Computed values

r2SCAN gives TaRhAu in #107 a density of states within about 0.2 eV of the Fermi energy of 0.535 states/eV per atom and a mean Fermi speed of 3.886 10⁵ m/s.
HSE06 gives ZrAgGe2 in #129 (remark: doubtful) a density of states within about 0.2 eV of the Fermi energy of 0.343 states/eV per atom.
LDA predicts that Ta2Ru2Al in #127 has a density of states within about 0.2 eV of the Fermi energy of 0.725 states/eV per atom.
LDA gives Ti3PdPt2Si3 in P3m1 (remark: doubtful: the average over energy may be far from the value at the Fermi level itself, and can even change the other way) a density of states within about 0.2 eV of the Fermi energy of 0.635 states/eV per atom.
optPBE-vdW gives MnInF6 in R-3m a density of states within about 0.2 eV of the Fermi energy of 0.194 states/eV per atom, a spin polarisation near the Fermi level of -6.82 % and a maximum site-projected spin moment of 2.545 μ_B.
HSE06 gives Ta3W3Ru2 in #71 a density of states within about 0.2 eV of the Fermi energy of 0.777 states/eV per atom.
PBEsol gives AgCu2In4 in #166 a density of states within about 0.2 eV of the Fermi energy of 0.358 states/eV per atom, a G_VRH of 25.85 GPa, a Young's modulus (Voigt–Reuss–Hill average) of 69.51 GPa, a second-order elastic constant C11 of 99.28 GPa, a second-order elastic constant C12 of 63.62 GPa and a second-order elastic constant C13 of 54.76 GPa.
PBEsol+SOC gives MgZrZn in #129 a density of states within about 0.2 eV of the Fermi energy of 0.574 states/eV per atom.
HSE12s gives 1T-PdSe2 in #164 (+1.2% uniaxial strain along [0001]) a density of states within about 0.2 eV of the Fermi energy of 0.295 states/eV per atom and a mean Fermi speed of 4.804 10⁵ m/s.
r2SCAN predicts that Ta6CuP2 in P-62m has a density of states within about 0.2 eV of the Fermi energy of 0.685 states/eV per atom.
TM gives ScV2Al4 in #139 (at 8 GPa) a density of states within about 0.2 eV of the Fermi energy of 0.495 states/eV per atom.
HSE06 gives ZrPt2Si2 in #139 a density of states within about 0.2 eV of the Fermi energy of 0.450 states/eV per atom.